Computed values

crystal	space group	functional	volume [Å³ per atom]
Fe7MnN2	I4/mmm	DFT-r2SCAN	11.1